With vdW-DF, we obtain for a neutral Ta-on-Nb antisite defect (TaNb) (site 6 of 6) in Nb6TaC3N4 (Cm, No. 8) (42-site supercell) a mean density of states in a window of roughly ±0.4 eV centred on E_F of 0.480 states/eV per atom.
With HSE06 hybrid DFT, we obtain for Pd4Ni4PtFeMn2 (P1, No. 1) a computed energy band gap of 0.0 eV.
With HSE06 hybrid DFT, we obtain for a (110)-oriented film of AuMgSr2 (slab thickness of about 8 Å, indexed in the ordered cell, Au atoms nearest the surface replaced with Cu) an E_vac − E_F of 2.5 eV.
With DFT (PBEsol), we obtain for the (010) surface of InGeTe3 (P21/m) (6.4 Å film) an E_vac − E_F of 5.1 eV.
With r2SCAN+rVV10, we obtain for a (1 0 0) slab of Mo3Ta4 (C2/m, No. 12) (5.1 Å thick film) (remark: doubtful: it includes the strain energy of another functional's geometry) a γ_surf of 3.3 J m⁻².
Calculations on a freestanding sheet of MoTaSe4 with r2SCAN+SOC yield an IP of 5.5 eV.
With HSE06 hybrid DFT, we obtain for MnMg15 (P-6m2, No. 187) a mean density of states in a window of roughly ±0.4 eV centred on E_F of 0.349 states/eV per atom, a spin polarization around the Fermi energy of -5.89 % and a largest atomic spin magnetic moment of 4.665 μB.
With r2SCAN meta-GGA, we obtain for ordered In0.75Al0.25Sb0.75As0.25 (Amm2, No. 38) an average volume per atom of 32 Å³/atom.
With AM05, we obtain for Ir2P3N (P2_1, No. 4) an electron band mass of 1.57 m0.
Calculations on a (11-20) slab of NaKPH (P3m1, No. 156) (7.4 Å thick film) with r2SCAN+D3(BJ)-ATM yield an EA of 2.0 eV.
With optB86b-vdW, we obtain for a neutral S monovacancy (VS) (site 8 of 9) in a sheet of ordered W0.4Mo0.6S1.8Se0.2 (30-site supercell) (remark: doubtful) an EA of 4.8 eV.
With r2SCAN meta-GGA, we obtain for a neutral H interstitial defect (H_i) in ordered HfGe0.5Si0.5O4 (Cmmm, No. 65) (24-atom cell, μ_i = μ_i(pure element)) a formation energy E_f of 0.9 eV.
With DFT-LDA, we obtain for a (11-20) slab of NiFe3Mn (R3m, No. 160) (6.1 Å thick film) (remark: doubtful) an E_vac − E_F of 4.1 eV.
Calculations on a neutral Ir-on-Zn antisite in SrIrZnO5 (C2/c) (32-atom cell) with MGGAC yield a mean density of states in a window of roughly ±0.4 eV centred on E_F of 0.246 states/eV per atom, a spin polarization around the Fermi energy of -63.52 %, a total magnetic moment per cell of 9 μB and a largest atomic spin magnetic moment of 1.293 μB.
Calculations on a neutral Ir monovacancy (VIr) (site 2 of 3) in Ir3Ti4 (P-1, No. 2) (28-site supercell) with HISS yield a mean density of states in a window of roughly ±0.4 eV centred on E_F of 0.403 states/eV per atom.
With SCAN+rVV10, we obtain for Zr substituting for Ta (site 2 of 2) in TaNb3P4 (Cm) (1 in 4) (remark: doubtful: the average over energy may be far from the value at the Fermi level itself, and can even change the other way) a mean density of states in a window of roughly ±0.4 eV centred on E_F of 0.338 states/eV per atom.